| Compound | Symmetry | Case | Functional | Polycrystalline longitudinal sound velocity [km/s] | Polycrystalline transverse sound velocity [km/s] | Debye temperature from elastic constants [K] | measured |
|---|---|---|---|---|---|---|---|
| Nb6MnIn | Pm-3 | - | PET-OMat-S (machine-learned potential) | 5.346 | 2.368 | 305.1 | - |
| BeMg3S4 | P-43m | - | PET-MAD-S 1.6 (machine-learned potential) | 6.899 | 3.504 | 427.9 | - |
| Mo7Ni | Im-3m | - | PET-OMat-S (machine-learned potential) | 6.011 | 3.061 | 412.1 | - |
| SC16 AlAs | - | keeping the GaAs lattice | PET-OMat-S (machine-learned potential) | 5.311 | 3.072 | 362.7 | unstrained AlAs (F-43m): longitudinal speed of sound 5.7 km/s (approximate, derived from GaAs/AlAs superlattice line frequencies with elastic model, along growth axis, Raman folded acoustic phonons); unstrained AlAs (sphalerite, F-43m): Debye temperature 417 K |
| AlAgPtSc | F-43m | - | MACE-MPA-0 (machine-learned potential) | 4.107 | 1.622 | 212.8 | - |
| NbMnNiAl | F-43m | - | MACE-MPA-0 (machine-learned potential) | 5.626 | 2.884 | 403.9 | - |
| Nb2TaSi6 | I2_12_12_1 | ordered I212121 structure with 67% unlike-atom pairs | DFT (PBEsol) | 7.538 | 4.669 | 630.6 | - |
| CdPo | F-43m | - | HSE06 hybrid DFT | 2.697 | 1.316 | 130.2 | - |